## CaCo2Sn2(100) surface in No. 139, slab thickness = 8.3 Å
MS1 results
remark: doubtful: it includes the strain energy of another functional's geometry
specific surface energy: 0.63 J/m^2

## PtAu3(11-20) surface in No. 187, slab thickness = 4.2 Å
LDA results
remark: doubtful: it includes the strain energy of another functional's geometry
specific surface energy: 2.01 J/m^2

## MoCoGe(001) surface in No. 62, slab thickness = 10.4 Å
r²SCAN+rVV10 results
specific surface energy: 2.73 J/m^2

## Ni2Si in P-62m, (10-10) surface, 11.1 Å film
r²SCAN+rVV10 results
remark: doubtful: it includes the strain energy of another functional's geometry
specific surface energy: 2.59 J/m^2

## Au7Zn2Ga2 in Imm2, (010) surface, 6.2 Å film
HSE results
remark: doubtful: it includes the strain energy of another functional's geometry
specific surface energy: 0.61 J/m^2

## GaAl4P2As3 in R3m, (11-20) surface, 5.9 Å film
HSE results
specific surface energy: 0.90 J/m^2

## lanthanum lutetium oxide(11-20) surface in No. 194, slab thickness = 3.8 Å
SevenNet-l3i5 (machine-learned potential) results
specific surface energy: 0.87 J/m^2

## Sc3Ir2Co in P-3m1, (10-10) surface, 11.6 Å film
MACE-MPA-0 (machine-learned potential) results
specific surface energy: 1.80 J/m^2

## ordered PbS0.25Se0.75(010) surface in No. 12, slab thickness = 8.6 Å
SCAN results
remark: doubtful: it includes the strain energy of another functional's geometry
specific surface energy: 0.32 J/m^2

## BaZrN2 in P4/nmm, (100) surface, 8.3 Å film
MACE-MPA-0 (machine-learned potential) results
specific surface energy: 0.89 J/m^2

## Ba2CdZnO2S2(11-20) surface in No. 156, slab thickness = 6.1 Å
SevenNet-0+D3(BJ) (machine-learned potential) results
specific surface energy: 0.63 J/m^2

## YScIr(001) surface in No. 62, slab thickness = 17.1 Å
MACE-MPA-0 (machine-learned potential) results
specific surface energy: 0.98 J/m^2

## SrMg3SnN4 in Cm, (010) surface, 5.2 Å film
r²SCAN results
specific surface energy: 1.71 J/m^2

## VHf3NbC5(010) surface in No. 44, slab thickness = 6.7 Å
rev-vdW-DF2 results
remark: doubtful: it includes the strain energy of another functional's geometry
specific surface energy: 1.96 J/m^2

## V2Ni3(100) surface in No. 63, slab thickness = 12.6 Å
r²SCAN+rVV10 results
remark: doubtful: it includes the strain energy of another functional's geometry
specific surface energy: 3.09 J/m^2

## Ag3Cu2Al2(11-20) surface in No. 160, slab thickness = 5.6 Å
EAM (force field) results
specific surface energy: 1.23 J/m^2

## Sc8Ta(001) surface in No. 139, slab thickness = 9.0 Å
r²SCAN+SOC results
specific surface energy: 1.24 J/m^2

## BaPtAuBiSb(010) surface in No. 11, slab thickness = 9.6 Å
HSE12s+SOC results
remark: doubtful: it includes the strain energy of another functional's geometry
specific surface energy: 0.58 J/m^2

## SrLaAgSe3(001) surface in No. 11, slab thickness = 9.7 Å
mBEEF results
remark: doubtful: it includes the strain energy of another functional's geometry
specific surface energy: 0.29 J/m^2

## MoPd12 in Im-3, (001) surface, 3.7 Å film
GGA-PBEsol results
specific surface energy: 2.05 J/m^2

## In3B2PAs4(100) surface in No. 44, slab thickness = 5.7 Å
GGA-PBEsol results
specific surface energy: 0.57 J/m^2

## PdNiF2(11-20) surface in No. 166, slab thickness = 7.1 Å
BLYP results
remark: doubtful: it includes the strain energy of another functional's geometry
specific surface energy: 0.46 J/m^2

## TiZn3 in P63/mmc, (0001) surface, 8.5 Å film
PET-OMAD-S (machine-learned potential) results
specific surface energy: 1.56 J/m^2

## NaSr3Sb2H(100) surface in No. 71, slab thickness = 4.7 Å
r²SCAN results
specific surface energy: 0.63 J/m^2

## ScTi2Ru3(101) surface in No. 123, slab thickness = 11.7 Å
HISS results
remark: doubtful: it includes the strain energy of another functional's geometry
specific surface energy: 2.91 J/m^2

## PtZn3(100) surface in No. 139, slab thickness = 7.6 Å
r²SCAN results
specific surface energy: 1.34 J/m^2

## ScAgTe2(001) surface in No. 113, slab thickness = 13.7 Å
r²SCAN results
specific surface energy: 0.32 J/m^2

## ilmenite zinc metastannate(10-11) surface, slab thickness = 17.5 Å
SevenNet-l3i5 (machine-learned potential) results
specific surface energy: 1.48 J/m^2

## TiMo3 in P21/m, (010) surface, 8.8 Å film
HSE results
remark: doubtful: it includes the strain energy of another functional's geometry
specific surface energy: 2.86 J/m^2

## Mg3RhAl3Si2(10-10) surface in No. 189, slab thickness = 11.6 Å
HSE results
remark: doubtful: it includes the strain energy of another functional's geometry
specific surface energy: 1.00 J/m^2

## Ba2Pt in R-3m, (11-20) surface, 13.5 Å film
TM results
remark: doubtful: it includes the strain energy of another functional's geometry
specific surface energy: 0.59 J/m^2

## NaAgF2(100) surface in No. 12, slab thickness = 5.4 Å
LDA results
remark: doubtful: it includes the strain energy of another functional's geometry
specific surface energy: 0.31 J/m^2